First-principles data

hafnium oxide Hf3O (P312, trigonal); PBE (remark: doubtful: it includes the strain energy of another functional's geometry); formation energy: -1.31 eV per atom
inverse spinel Co2CuO4 (Imma, orthorhombic); PBE+U; magnetic moment: 0.17 μB per atom
HfN4Si2 (Cc, monoclinic); PBE; density: 6.349 g/cm³; mean distance to the nearest neighbour: 1.768 Å; lattice constant a: 6.260 Å; lattice constant b: 9.674 Å; lattice constant c: 5.719 Å; β of the conventional cell: 118.6 °
manganese oxide Mn3O4 (Fdd2, orthorhombic); PBEsol (remark: doubtful); hole mass (harmonic mean over directions): 3.370 m_e
silver copper manganese arsenide AgCuMn2As2 (Pmm2, orthorhombic); LDA; density of states within about 0.2 eV of the Fermi level: 0.322 states/eV per atom; largest spin moment on one atom: 3.224 μB
cubic perovskite Br3CsGe; r2SCAN; bulk modulus: 26 GPa
AlCuO12Sb4 (P2/m, monoclinic); PBEsol (remark: doubtful: it includes the strain energy of another functional's geometry); formation energy: -1.28 eV per atom
barium calcium ruthenium oxide BaCaRuO4 (I4mm, tetragonal); PBE; density of states at the Fermi level: 0.526 states/eV per atom; spin polarisation near the Fermi level: 21.63 %; largest spin moment on one atom: 0.691 μB
Ge3As4 (P31c); MACE-MPA-0 (machine-learned potential); lowest optical phonon at the zone centre (negative if imaginary): 27.63 cm⁻¹
body-centered cubic V, under an applied pressure of 5 GPa; SCAN; density of states within about 0.2 eV of the Fermi level: 1.645 states/eV per atom; mean Fermi velocity: 4.214 10⁵ m/s
beryllium hafnium silicide BeHfSi (P63/mmc, hexagonal); PBE; theoretical band gap: 0.00 eV
intermetallic HfMn6Sn6 (P6/mmm, hexagonal), (0001)-plane biaxial strain: -1.5%; PET-OMat-S (machine-learned potential); energy relative to the unstrained cell: 5.859 meV/atom; mean in-plane stress, positive in tension: -3.672 GPa